DFT results

* BiAuOS (No. 67): GAM density of states within about 0.2 eV of the Fermi level 0.039 states/eV per atom
* In₂Cu₂Pd (No. 166): optB88-vdW density of states within about 0.2 eV of the Fermi level 0.284 states/eV per atom
* GeH3Cl (Cmc21): rVV10 mean electron effective mass 0.50 m_e
* Co3Ga (I4/mmm), on the lattice of Rh3Ga: DFT-LDA net magnetic moment 1.0 μB/atom